Compound, Case, Method, Remark, Result
amorphous InGaZnO4 (cooled at 270 K/ps), "In atom (bonded to 5 O and 1 H; to 5 O without the defect; 2.10 Å from the defect) at two interstitial H from a split H2 (charge 0; as one H on metal and a hydroxyl; the metals nearest to either H are Zn at 1.7 Å, In at 2.1 Å, Zn at 2.5 Å, Zn at 2.5 Å and In at 2.7 Å)", HSE06 on r2SCAN geometries, "such values missed their lab check, which had only other elements; a learned potential made the glass", ¹¹⁵In C_Q 205 MHz
amorphous In-Ga-Zn-O (In:Ga:Zn = 4:1:1), "In atom (bonded to 4 O at 2.00 to 2.10 Å), defect-free quenched configuration #7", r2SCAN with semicore states, "such values missed their lab check, which had only other elements; a learned potential made the glass", ¹¹⁵In C_Q 223 MHz
amorphous In-Ga-Zn-O (In:Ga:Zn = 2:1:1), "In atom (bonded to 5 O; 3.76 Å from the defect) at an O vacancy with one H 2.1 Å away (charge -1; as H on metal; the missing O was bonded to 2 Ga and 1 Zn; the metals nearest to the vacant site are Ga at 1.6 Å, Zn at 1.9 Å, Ga at 1.9 Å, Ga at 2.7 Å and Zn at 3.4 Å)", HSE06 on r2SCAN geometries, "such values missed their lab check, which had only other elements; a learned potential made the glass; it may ionize in a larger cell; metals trap two of the electrons, and in HSE06 such forms are almost never as stable as charge +1", ¹¹⁵In C_Q 369 MHz
am-In2O3, "In atom (bonded to 5 O; 3.28 Å from the defect) at two interstitial H from a split H2 (charge 0; as one H on metal and a hydroxyl; the metals nearest to either H are In at 1.7 Å, In at 2.7 Å, In at 2.8 Å, In at 2.9 Å and In at 3.2 Å)", r²SCAN, "such values missed their lab check, which had only other elements; a learned potential made the glass; includes a lasting rearrangement of the glass", ¹¹⁵In C_Q 145 MHz; quadrupole asymmetry parameter η 0.17